First-principles data

At the r²SCAN+U level, Ac₂CoMnO₆ (No. 186) shows a calculated density of 8.80 g/cm3 and a signed distance to the hull of all other phases (positive above) of 62 meV/atom.